LuO3Sc (I4/mcm, #140) / r²SCAN / electron effective mass 0.38 electron masses
GaAl3N4 (P-4m2), -2.4% biaxial strain in the (110) plane / r²SCAN / electron effective mass 0.38 electron masses
C2GaTa (P6_3mc, #186) / PBE / electron effective mass 0.41 electron masses
GaIn2O6Sc (R3, #146), under uniaxial strain of +1% in the [1-100] direction / PBEsol / electron effective mass 0.28 electron masses
HfO6Sr2Ti (Amm2, #38), +1.5% shear deformation between [001] and [100] / PBEsol / electron effective mass 2.25 electron masses
Mg3Zn2O5 (R-3m) / LDA / electron effective mass 0.29 electron masses
AlAs8B7 (Fmm2, #42) / r2SCAN+D3(BJ) / electron effective mass 0.30 electron masses
O9Pb3Sn2Ti (Pm, #6) / PW91 / electron effective mass 0.43 electron masses
HfO8SiZr2 (I-4, #82) / PBEsol (remark: doubtful) / electron effective mass 2.72 electron masses
In3P2As (I-4m2) / LDA (remark: doubtful: the gap is so narrow that the bands may be inverted) / electron effective mass 0.02 electron masses
BiO8Sc2Ta (I-4, #82) / vdW-DF2 / electron effective mass 1.57 electron masses
LiO6RbTa2 (Pmm2, #25), under uniaxial strain of -1% in the [100] direction / SCAN / electron effective mass 0.48 electron masses
O4SZn (F-43m, #216) / r²SCAN / electron effective mass 0.52 electron masses
CsKMgSe2 (P-4m2, #115) / PBEsol / electron effective mass 0.29 electron masses
BiLi2NbO6 (R3, #146) / r2SCAN+rVV10 / electron effective mass 0.68 electron masses
MgZn2O3 (Imm2), at 20 GPa / mBJ / electron effective mass 0.39 electron masses
Al2AsSb (P-4m2, #115) / PBE+D4 / electron effective mass 0.15 electron masses
Li2CaGeO4 (I-42m), -0.5% biaxial strain in the (001) plane / PW91 / electron effective mass 0.48 electron masses
Hf3ZrS5Se3 (Cm), -1% biaxial strain in the (100) plane / PBE+D3(BJ) (remark: doubtful: the gap is so narrow that the bands may be inverted) / electron effective mass 0.45 electron masses
ilmenite-type BiNaO3 / PBEsol / electron effective mass 0.35 electron masses
Al3AsP2 (P3m1, #156) / r²SCAN / electron effective mass 0.33 electron masses
tetragonal BiBrO (P4/nmm, #129), +1.5% [100] uniaxial strain, lateral dimensions fixed / optB88-vdW / electron effective mass 0.36 electron masses
ScInSiGeO7 (P1), +1.2% biaxial strain in the (001) plane / PBE / electron effective mass 0.44 electron masses
TiGeSi2O8 (Immm), +1% biaxial strain in the (100) plane / LDA / electron effective mass 1.02 electron masses